DFT results

Within PBEsol, Sc2Fe3Ir in R-3m is found to have a density of states within about 0.2 eV of the Fermi level of 0.955 states/eV per atom, a spin polarisation near the Fermi level of -2.63 %, a shear modulus (Hill average) of 69.94 GPa, a Young's modulus (Hill average) of 181.8 GPa, an elastic constant C11 of 232.4 GPa and an elastic constant C12 of 94.32 GPa.